DFT results

YCoNiAs2 (P4/nmm)
functional: r2SCAN
theoretical band-gap energy: 0.00 eV

NbNi2Pt3Al2 (P3m1)
functional: MS2
theoretical band-gap energy: 0.00 eV

blue gold (AuIn2), +1.5% biaxial strain in the (110) plane
functional: r2SCAN
density of electronic states g(E) within roughly 0.2 eV on either side of the Fermi level: 0.337 states/eV per atom
mean Fermi velocity ⟨vF⟩: 11.90 10⁵ m/s
total energy per atom referenced to zero strain: 2.364 meV atom⁻¹
half-trace of the in-plane stress tensor (compression negative): 1.349 GPa

Co2Pd2Ni (I4mm)
functional: PBEsol
min. optical phonon freq. at Γ (imag. as negative): 106.9 cm^-1